First-principles data

hafnium nitride [Fm-3m, no. 225], carbon interstitial defect, lowest-energy site, C kicks out N and occupies its site, C coordinated by 6 Hf and 1 N, host N displaced off-lattice / DFT (r2SCAN) / lowest of the three local vibrational mode energies of C (host atoms fixed) 80 meV / C vibrational energy ħω (middle of three modes, frozen host lattice) 80 meV / highest of the three localised-mode energies of carbon (frozen host) 85 meV